monoclinic LiNa$_2$K$_3$TeO$_6$ [Cc]
functional: r2SCAN shifted to the HSE06 gap
refractive index at 589 nm (at 41° from a): 1.68
refractive index at 589 nm (at 45° from c): 1.70
refractive index at 589 nm (along b): 1.71

monoclinic Cs$_2$H$_2$TeSe [Pm]
functional: r2SCAN+rVV10 shifted to the HSE06 gap
refractive index at 589 nm (at 45° from a): 1.87
refractive index at 589 nm (at 27° from c): 1.89
refractive index at 589 nm (along b): 1.89

orthorhombic barium magnesium zirconium sulfide Ba$_2$MgZrS$_5$ [Cmc2$_1$]
functional: r2SCAN+rVV10 shifted to the HSE06 gap
refractive index at 589 nm (along a): 2.65
refractive index at 589 nm (along b): 2.65
refractive index at 589 nm (along c): 2.44

orthorhombic barium ruthenium oxide Ba$_5$Ru$_3$O$_{12}$ [Pnma]
functional: r2SCAN shifted to the HSE06 gap
refractive index at 589 nm (along a): 2.34
refractive index at 589 nm (along b): 2.27
refractive index at 589 nm (along c): 2.66